## La8ZnAl2 (space group Immm)
r2SCAN results
theoretical density: 5.98 g cm⁻³

## Rb3Sm2ErS6 (space group C2/m)
r²SCAN+rVV10 results
splitting of the top two valence bands: 0.00 eV